According to r2SCAN, tetragonal intermetallic Ti5IrGa2 (I4/mmm) has a N(EF) of 0.52 per eV per atom.
At the r2SCAN level, monoclinic barium tantalum sulfide (BaTa12S16) (Cm) shows a N(EF) of 0.092 per eV per atom.
According to r2SCAN, monoclinic intermetallic Sr3Ni2Sn4 (C2/m) has a N(EF) of 0.54 per eV per atom.
According to r2SCAN, triclinic intermetallic CaLa4Y4 (P-1) has a N(EF) of 0.98 per eV per atom.
At the r2SCAN level, cubic intermetallic Gd4PdCd (F-43m) shows a N(EF) of 0.77 per eV per atom.
At the r2SCAN level, orthorhombic intermetallic BaMgAu2 (Pnma) shows a N(EF) of 0.50 per eV per atom.
According to r2SCAN, Ni2SnS3 (P-3m1) has a N(EF) of 0.29 per eV per atom.
According to r2SCAN, tetragonal yttrium vanadium manganese germanide (YVMnGe2) (I-4m2) has a N(EF) of 0.69 per eV per atom.